First-principles data

rock-salt PbS, H interstitial defect by r²SCAN+rVV10 → nearest-neighbor H-S distance (charge state +1) 1.37 Å, nearest-neighbor H-Pb distance (charge state -1) 2.21 Å